r²SCAN+rVV10 run on UHSe₂ (R3m) finished: electron DOS mass mde = 12 m_0, effective density of states in the conduction band at 300 K = 9.8e+20 cm^-3, gap to the next-higher conduction band in the same spin channel = 0.21 eV, hole effective mass mp* = 6.2 m_0, effective hole mass for density of states calculations = 6.0 m_0, VB effective density of states at 300 K = 3.7e+20 cm^-3
r²SCAN+U run on Rb₂CuCl₂F₂ (I4/mmm) finished: Rb 4p PDOS per atom integrated over occupied states = 6.0, occupied Rb 4p band center relative to the valence band maximum = -8.06 eV, Cu 3d PDOS per atom integrated over occupied states = 9.2, occupied Cu 3d band center relative to the valence band maximum = -3.17 eV, Cl 3p PDOS per atom integrated over occupied states = 5.7, occupied Cl 3p band center relative to the valence band maximum = -1.29 eV
r²SCAN run on Fr₃AgF₄ (Immm) finished: conduction-band effective mass = 0.48 m_0
r²SCAN run on Ba4Pt9In13 (P-6m2) finished: resistivity–mean free path product along the worst axis = 58.4 ×10⁻¹⁶ Ω m²
r²SCAN+rVV10 run on YAg₂Cl₅ (C2/c) finished: average net Bader charge per Ag atom = 0.63 e, average net Bader charge per Y atom = 2.19 e, average net Bader charge per Cl atom = -0.69 e
r²SCAN run on Ce₃Cd₂As₆ (P-1) finished: Ce 5d PDOS per atom integrated over occupied states = 2.1, Ce 4f PDOS per atom integrated over occupied states = 1.2, occupied Ce 4f band center relative to the Fermi level = -0.35 eV, Cd 4d PDOS per atom integrated over occupied states = 10, occupied Cd 4d band center relative to the Fermi level = -9.34 eV, As 4s PDOS per atom integrated over occupied states = 1.6
r²SCAN run on TiWCr₄ (F-43m) finished: N(EF) = 0.88 per eV per atom
r²SCAN run on Pt₉In₂Sn (P4/mmm), 119Sn Mössbauer spectrum finished: isomeric shift of Sn referred to CaSnO₃ or SnO₂ = 1.46 mm/s, electric quadrupole splitting at the tin nucleus = -0.01 mm/s
r²SCAN run on Sc₂HfIr₃Ge₃ (Amm2) finished: N(EF) = 0.37 per eV per atom
r²SCAN+U+rVV10 run on CsLaNiBr6 (P312) finished: formation enthalpy = -1.62 eV atom⁻¹
r²SCAN run on Y₂MgNi₃Ge₄ (P-4m2) finished: Ge 4p PDOS per atom integrated over occupied states = 3.2, occupied Ge 4p band center relative to the Fermi level = -3.29 eV
r²SCAN run on Rb3AuH4 (Pmmn) finished: band gap pressure coefficient = 29.0 meV/GPa, computed volumetric deformation potential of the energy gap = -0.52 eV, computed volume deformation potential of the minimum direct band gap = -0.82 eV, incompressibility K = 17.8 GPa
r²SCAN run on La₃Rh₇P₄ (C2/m) finished: ratio of absorption cross-section to particle volume for a small sphere suspended in water at wavelengths of 400 to 700 nm = 14 μm²/μm³, ratio of absorption cross-section to particle volume for a small sphere suspended in water at wavelengths of 700 to 1350 nm = 4.9 μm²/μm³
r²SCAN run on W13Mn3 (Amm2) finished: DOS at the Fermi level (SOC included) = 0.49 per eV per atom, atomization energy per atom with SOC = 6.66 eV atom⁻¹
HSE run on Ti2Se (Pnma) finished: computed VBM–CBM gap = 0.00 eV
r²SCAN run on Sc₅Ag₄Au (P4/mmm) finished: bulk modulus B0 = 94 GPa